Simulation summary

Task: estimate the r2SCAN+rVV10 result for a (001) slab of CsKIn₂Sb₈ (cesium potassium indium antimonide) in P2.
Answer: surface energy 0.3 J/m2

Task: estimate the DFT-r2SCAN result for the (100) GaZnGeN₃ surface in Cc (remark: may be polar).
Answer: surface energy 2.1 J/m2

Task: estimate the r2SCAN+rVV10 result for a (314̄2) slab of silver antimony disulfide (AgSbS₂) in R3̄.
Answer: surface energy 0.4 J/m2

Task: estimate the DFT-r2SCAN result for the (101) AlZnON surface in I2₁2₁2₁.
Answer: surface energy 2.1 J/m2

Task: estimate the DFT-r2SCAN result for a (123̄2) slab of La₃Th₄N₇ (lanthanum thorium nitride) in R3.
Answer: surface energy 1.1 J/m2

Q: What does r2SCAN+rVV10 give for the (210) zinc orthosilicate-III surface in Pnma?
A: The surface energy is 1.0 J/m2.

Task: estimate the r2SCAN+rVV10 result for the (150) InCd₂AsS₂ surface in Cmc2₁.
Answer: surface energy 0.6 J/m2

Task: estimate the DFT-r2SCAN result for the (20-21) surface of HfVN3 in P63/mmc.
Answer: surface energy 1.1 J/m2

Task: estimate the DFT-r2SCAN result for a (101̄1) slab of Y₆Sc₇Te₁₄ (yttrium scandium telluride) in R3̄ (remark: perhaps lowered by a distortion).
Answer: surface energy 0.5 J/m2

Task: estimate the r2SCAN+rVV10 result for the (211) surface of CdSnAsP in I212121.
Answer: surface energy 0.8 J/m2

Task: estimate the DFT-r2SCAN result for the (010) Sm₂B₄O₉ surface in P1̄.
Answer: surface energy 1.0 J/m2

Task: estimate the r2SCAN+rVV10 result for a (100) slab of trifluorosulfonium tetrafluoroborate ((SF₃)(BF₄)) in P4̄.
Answer: surface energy 0.1 J/m2

Task: estimate the r2SCAN+rVV10 result for a (302̄) slab of CdZn₃Se₄ (cadmium zinc selenide) in C2.
Answer: surface energy 0.5 J/m2

Task: estimate the DFT-r2SCAN result for the (112) intermetallic Gd₂Fe₃Ni₇ surface in C2/m.
Answer: surface energy 2.0 J/m2

Task: estimate the DFT-r2SCAN result for the (310) surface of Ba2Sn in C2/m.
Answer: surface energy 0.5 J/m2

Task: estimate the DFT-r2SCAN result for a (210) slab of IrInAs (iridium indium arsenide) in F4̄3m (remark: perhaps lowered by a distortion).
Answer: surface energy 0.6 J/m2

Task: estimate the DFT-r2SCAN result for a (110) slab of Li₂AuAlSb₂ (lithium gold aluminum antimonide) in I4̄2d.
Answer: surface energy 0.4 J/m2

Task: estimate the r2SCAN+rVV10 result for the (111̄) Cs₃AsTe₃ surface in C2/c.
Answer: surface energy 0.3 J/m2

Q: What does r2SCAN+rVV10 give for the (101̄) Sn₂TeSe surface in P2₁/c?
A: The surface energy is 0.3 J/m2.

Task: estimate the DFT-r2SCAN result for the (331) surface of rock-salt GaP in Fm-3m (remark: perhaps lowered by a distortion).
Answer: surface energy 0.1 J/m2
In the lab, GaP (F-43m) shows a surface energy of 0.94 J/m² ((110) face, fracture energy, fracture experiments).

Q: What does DFT-r2SCAN give for the (01-15) surface of BeSiO3 in R-3c?
A: The surface energy is 1.0 J/m2.

Task: estimate the DFT-r2SCAN result for a (103̄) slab of BaCu₃AuTe₂ (barium copper gold telluride) in P2₁/m.
Answer: surface energy 0.5 J/m2

Task: estimate the r2SCAN+rVV10 result for the (100) BiSr₈Sb₃Se₂ surface in C2 (another cut).
Answer: surface energy 0.7 J/m2

Task: estimate the DFT-r2SCAN result for a (130) slab of TiRuO₄ (titanium ruthenium oxide) in Cmmm.
Answer: surface energy 1.2 J/m2